crystal  case  method  remark  total electron-impact ionization cross section at 15 eV [Å²]  total electron-impact ionization cross section at 20 eV [Å²]  total electron-impact ionization cross section at 30 eV [Å²]  total electron-impact ionization cross section at 50 eV [Å²]  total electron-impact ionization cross section at 70 eV [Å²]  total electron-impact ionization cross section at 100 eV [Å²]
gaseous SiH2F2  name: difluorosilane  binary-encounter-Bethe (BEB) theory on Hartree-Fock orbitals with an ωB97M-V threshold  not checked against measurements  0.180  0.797  2.46  4.11  4.73  4.92
gaseous SeOF2  name: difluorooxoselenium  binary-encounter-Bethe (BEB) theory on Hartree-Fock orbitals with an ωB97M-V threshold  not checked against measurements  0.182  0.871  2.71  4.76  5.61  5.96
gaseous SnF4(OH2)  name: aquatetrafluorotin  binary-encounter-Bethe (BEB) theory on Hartree-Fock orbitals with an ωB97M-V threshold  not checked against measurements; its ionization threshold is unsure  0.0309  0.756  3.41  6.40  7.73  8.38
gaseous ScF3  name: scandium trifluoride  binary-encounter-Bethe (BEB) theory on Hartree-Fock orbitals with an ωB97M-V threshold  not checked against measurements; Hartree-Fock's electronic state may differ from DFT's  0.0253  0.694  2.43  4.29  5.21  5.70
gaseous AlF3(NCMe)  name: (acetonitrile)trifluoroaluminium  binary-encounter-Bethe (BEB) theory on Hartree-Fock orbitals with an ωB97M-V threshold  not checked against measurements; its ionization threshold is unsure  0.235  1.63  5.03  8.57  9.92  10.4
gaseous CrOF4  name: tetrafluorooxochromium  binary-encounter-Bethe (BEB) theory on Hartree-Fock orbitals with an ωB97M-V threshold  not checked against measurements; its ionization threshold is unsure; Hartree-Fock's electronic state may differ from DFT's  0.0498  0.631  2.89  5.61  6.88  7.61
gaseous C2HF5  name: pentafluoroethane  binary-encounter-Bethe (BEB) theory on Hartree-Fock orbitals with an ωB97M-V threshold  not checked against measurements; its ionization threshold is unsure  0.0672  0.428  2.52  5.39  6.77  7.55
gaseous ClF2  name: chlorine difluoride  binary-encounter-Bethe (BEB) theory on Hartree-Fock orbitals with an ωB97M-V threshold  not checked against measurements  0.0905  0.631  2.08  3.73  4.41  4.70